First-principles data

Calculations on Pt2Co3Rh [Pmm2] with WC yield a total magnetic moment per atom of 1.15 Bohr magnetons per atom.

Calculations on tetragonal CrPt₄ [I4/m, tetragonal] with revTPSS (remark: not the ground state) yield a total magnetic moment per atom of 0.52 Bohr magnetons per atom.

With WC, we obtain for RuPtCoAl3 [P4mm] a total magnetic moment per atom of 0.04 Bohr magnetons per atom.

With r2SCAN meta-GGA, we obtain for rhombohedral DyPo [R-3m, rhombohedral] a total magnetic moment per atom of 0.00 Bohr magnetons per atom.